Computed values

r2SCAN run on Ba2Mg0.25Zn0.75TeO6 [No. 225], statistically disordered mixed crystal finished: energy of formation = -2.29 eV/atom